zincblende GaAs, Cl replacing As, charge +1, spin 1/2, about C3v symmetry, nucleus: As with 4 Ga at 2.45 to 2.46 Å, 8.39 Å from the atom with the most spin, mean of 6 alike
functional: HSE06
remark: this charge is never the stable one; the isotropic part lacks core polarization; in a test radical the isotropic part was over 25% off the all-electron value
⁷⁵As hyperfine principal component A1 (ordered by increasing magnitude): 5.65 MHz
⁷⁵As A-tensor principal value (second largest in magnitude): 5.78 MHz
largest-magnitude principal value of the ⁷⁵As hyperfine tensor: 6.46 MHz